First-principles data

[DFT (r2SCAN)] Mn₂Co in Pnma: plasma energy = 2.13 eV, RMS Fermi velocity = 1.80 ×10⁵ m/s, product of resistivity and mean free path = 21.4 ×10⁻¹⁶ Ω m², lowest plasma frequency ωp = 1.96 eV, largest intraband plasma frequency = 2.40 eV, figure of merit ρλ along the optimal transport axis = 16.7 ×10⁻¹⁶ Ω m²
[DFT (r2SCAN)] Rh₂Te in P6̄2m: plasma energy = 2.43 eV, RMS Fermi velocity = 3.09 ×10⁵ m/s, product of resistivity and mean free path = 27.3 ×10⁻¹⁶ Ω m², lowest plasma frequency ωp = 2.41 eV, largest intraband plasma frequency = 2.46 eV, figure of merit ρλ along the optimal transport axis = 24.6 ×10⁻¹⁶ Ω m²
[DFT (r2SCAN)] ScPtIn₄ in Cmcm: plasma energy = 3.87 eV, RMS Fermi velocity = 6.99 ×10⁵ m/s, product of resistivity and mean free path = 23.8 ×10⁻¹⁶ Ω m², lowest plasma frequency ωp = 2.90 eV, largest intraband plasma frequency = 4.66 eV, figure of merit ρλ along the optimal transport axis = 16.7 ×10⁻¹⁶ Ω m²
[DFT (r2SCAN)] Ca₂MnIr₃Si₄ in P4̄m2: plasma energy = 3.83 eV, RMS Fermi velocity = 4.34 ×10⁵ m/s, product of resistivity and mean free path = 15.7 ×10⁻¹⁶ Ω m², lowest plasma frequency ωp = 1.43 eV, largest intraband plasma frequency = 4.58 eV, figure of merit ρλ along the optimal transport axis = 11.1 ×10⁻¹⁶ Ω m²